Task: estimate the the RPA on a reaction (on r2SCAN's orbitals) result for chalcopyrite zinc silicon arsenide (I-42d, No. 122).
Answer: RPA reaction energy for release of solid As 0.55 eV per As atom

Q: What does the RPA on a reaction (on r2SCAN's orbitals) give for KAs (P2_12_12_1, No. 19)?
A: The RPA reaction energy for release of solid As is 0.71 eV per As atom.